{"compound": "Si(001) 2×1 surface without co-adsorbates", "system": "reaction GeH2C4H9* → GeH2* + H* + CH2C(CH3)2(g) (β-hydride elimination; the group's β H atom goes to a surface Si atom that is three or more bonds from its site) at the two atoms of one dimer (Si-GeH2C4H9 and Si-H), 2.36 nm² cell", "method": "HSE06-D3(BJ)//r²SCAN+rVV10", "remark": "not checked against measurements", "reaction energy (to the separated products) [eV]": 2.19}
{"compound": "ZnGaInO4", "space_group": "P2/m", "system": "hydrogen-oxygen pair (H_i–O_i), Ga and Zn ordered in rows, charge +1, on the O site with 1 Ga at 1.94 Å and 3 In at 2.21 to 2.23 Å, atom: Ga with 5 O at 1.86 to 2.11 Å, 2.4 Å from the defect", "method": "PBEsol ΔSCF on r²SCAN geometries", "remark": "such values missed their lab check, which had only other elements", "core-level Ga 2p binding-energy shift (relative to the perfect crystal) [eV]": 0.57}
{"compound": "reaction Mo((CH3)3CN)2(N(CH3)2)2* → Mo(CH3C(CH2)(CH3)N)((CH3)3CN)(N(CH3)2)2* + H* on Mo(110) precovered with 24.0 B per nm²", "system": "1.75 nm² cell", "method": "rev-vdW-DF2", "remark": "this method missed its lab check on clean surfaces' barriers; the search may have missed a lower arrangement of the layer", "activation barrier from the adsorbed reactant [eV]": 1.52, "energy of the transition state relative to the gas-phase reactant [eV]": -2.41}
{"compound": "alpha-quartz SiO2", "system": "boron-vacancy pair (B_Si–V_O), net spin 0 μB at charge +1 and 1 μB at charge 0, in a metastable form at charge 0", "method": "r2SCAN meta-GGA", "mass-weighted displacement ΔQ between the charge states (+1/0) [amu^½ Å]": 9.78, "largest displacement of an atom between the charge states (+1/0) [Å]": 0.98}
{"compound": "(-101) twin boundary in monoclinic HfO2", "method": "HSE06 hybrid DFT", "remark": "from thin grains and few k-points, so it can be tenths of an eV off", "computed band gap [eV]": 5.65, "highest occupied level relative to the bulk valence band maximum [eV]": 0.06, "lowest empty level relative to the bulk conduction band minimum [eV]": 0.03}
{"compound": "the reaction N2* → 2 N* on Ru(0001)", "method": "r²SCAN+rVV10//rev-vdW-DF2", "remark": "the same calculation in rev-vdW-DF2 missed its lab check", "activation barrier from the adsorbed reactant [eV]": 1.45, "energy of the transition state relative to the gas-phase reactant [eV]": 0.61}
{"compound": "In-Ga-Zn oxide (amorphous, 1:1:4 metal atomic ratio)", "system": "Zn atom (bonded to 4 O; 3.63 Å from the defect) at interstitial H (charge -1; as a hydroxyl; nearest metals Zn at 2.5 Å, Zn at 2.5 Å, Zn at 2.5 Å, Zn at 2.6 Å and Zn at 3.1 Å)", "method": "LAK on r²SCAN geometries", "remark": "such values missed their lab check; a learned potential made the glass; metals trap two of the electrons, and in HSE06 such forms are almost never as stable as charge +1", "quadrupole coupling C_Q of ⁶⁷Zn [MHz]": -16.3}
{"compound": "elementary step CH2NC(CH3)NC* → CH3CNCH2* + CN* on Ni-terminated δ-phase Ni2Si(100) (b < a < c setting)", "method": "harmonic transition-state theory on r²SCAN+rVV10//rev-vdW-DF2", "remark": "the same calculation in rev-vdW-DF2 missed its lab check on barriers", "log10 of the forward rate constant in s⁻¹ (200 °C)": 6.3, "log10 of the forward rate constant in s⁻¹ (300 °C)": 7.5, "log10 of the forward rate constant in s⁻¹ (400 °C)": 8.4, "log10 of the backward rate constant in s⁻¹ (300 °C, per site at unit coverages)": 1.4}